formula & symmetry & system & functional & result \\
\hline
ordered Ba$_{0.5}$Ca$_{0.5}$Si$_{2}$(110) surface & C222$_{1}$, #20 & 19.5 Å film & DFT (PBEsol) & E$_{vac}$ − E$_{F}$ 2.73 eV \\
SnPbSi2S6 & R3 & - & DFT (PBEsol) & hole effective mass m$_{h}$* harmonically averaged over directions 0.511 m_e \\
ordered Mg$_{0.5}$Zn$_{0.5}$O & Pmmn, #59 & Na$_{\mathrm{Mg}}$ center (site 2 of 2), 12.5% Na & DFT (PBE) & net spin magnetic moment per cell 0.977 μ_B; largest atomic spin magnetic moment 0.077 μ_B \\
MgGeN$_{2}$(11-20) surface & P3m1, #156 & 4.8 Å film & DFT (PBEsol) & IP 5.26 eV \\